Simulation summary

With LDA, we obtain for ordered In₀.₅Ga₁.₅O₃ (space group Cm, no. 8) a V/N of 10.7 Å^3/atom.